Simulation summary

According to r²SCAN, a (101̄0)-oriented surface of YbPdPb (space group P6̄2m) (20.3 Å thick) has a surface energy of 0.99 J/m².